DFT results

Within HSE06, SnLu2Se [R-3m] (remark: doubtful: it includes the strain energy of another functional's geometry) is found to have a formation enthalpy of -1.22 eV atom⁻¹.

AuRh3La2 [R-3m] was studied in optB86b-vdW, where its formation enthalpy equals -0.69 eV atom⁻¹.

Within RPA@r²SCAN, HgRuMo [I4mm] is found to have a formation enthalpy of 0.25 eV atom⁻¹.

Ta2SrBaO6 [P4/mmm] was studied in PBEsol, where its formation enthalpy equals -2.97 eV atom⁻¹.

Within HSE06, Sn3AlCa2Ge4 [Cm] is found to have a formation enthalpy of -0.20 eV atom⁻¹.

WGeSi [P-62m] was studied in PET-OMat-S (machine-learned potential), where its formation enthalpy equals 0.30 eV atom⁻¹.

Within r²SCAN+SOC, SrPd [R-3m] is found to have a formation enthalpy of -0.50 eV atom⁻¹.

Within MACE-MPA-0 (machine-learned potential), SnPbTi2Zr2 [I4mm] is found to have a formation enthalpy of -0.30 eV atom⁻¹.